Calculated properties

- CCaN2 (R-3m): r²SCAN density 2.30 g/cm³, signed distance to the hull of all other phases (positive above) -453 meV per atom, cohesive energy of the solid 5.84 eV/atom; vs experiment: density 2.29 g/cm³ (hexagonal, 298 K)
- Mg2O12Zr5 (P-1): PBE ΔH_f -3.23 eV/atom
- Cl6CrK2 (I4/mmm): r²SCAN+U mean atomic volume 25.4 Å³ per atom
- BaPb2Rh2 (I4/mmm): r²SCAN mean atomic volume 25.7 Å³ per atom